Calculated properties

PBEsol predicts that LiZrRhGe in F-43m (remark: doubtful) has a mean electron mass of 5.08 electron masses.
r²SCAN gives C14H8O2 in No. 14 a mean electron mass of 3.31 electron masses.
LDA predicts that AlB5N5As in No. 187 has a mean electron mass of 0.11 electron masses.
r²SCAN predicts that SrY2Te4 in No. 10 has a mean electron mass of 0.39 electron masses.
r²SCAN predicts that ZnInGaSe2Te2 in No. 5 (remark: doubtful) has a mean electron mass of 0.16 electron masses.
r²SCAN predicts that PbCd3S2Se2 in No. 160 has a mean electron mass of 0.24 electron masses.
BEEF-vdW gives Ba4CuAuBi2 in No. 123 a mean electron mass of 0.15 electron masses.
GLLB-SC gives CdB2O4 in I4/m (-1.2% uniaxial strain along [001]) a mean electron mass of 0.66 electron masses.
r2SCAN+rVV10 gives alpha-WCl6 (at 6 GPa) (remark: doubtful) a mean electron mass of 0.93 electron masses.
LDA predicts that MgZn5S3Te3 in No. 156 (uniaxial [11-20] strain of -0.75%) (remark: doubtful: the gap is so narrow that the bands may be inverted) has a mean electron mass of 0.11 electron masses.
LDA predicts that CaLa2SnO6 in No. 148 has a mean electron mass of 0.61 electron masses.
HSE06 gives ordered Cd0.8Zn0.2Se in No. 82 (biaxially strained by -3.6% in the (001) plane) a mean electron mass of 0.11 electron masses.
vdW-DF3-opt2 gives C12H16NiO2S8 in No. 2 (at 4 GPa) a mean electron mass of 1.63 electron masses.
PBEsol+D3 gives MgSnN2 in No. 8 a mean electron mass of 0.11 electron masses.
PBEsol gives Sr2BiSbO6 in R-3 a mean electron mass of 0.48 electron masses.
r2SCAN+rVV10 predicts that PbC2O4 in No. 15 (biaxially strained by +1.6% in the (010) plane) (remark: doubtful) has a mean electron mass of 3.23 electron masses.